DFT (LDA) run on ordered Hf0.2Zr0.8N (I4/m) finished: spin-fluctuation contribution μs to the electron-electron repulsion = 0.05
DFT (LDA) run on B2 cobalt aluminide (Pm-3m) finished: spin-fluctuation contribution μs to the electron-electron repulsion = 0.30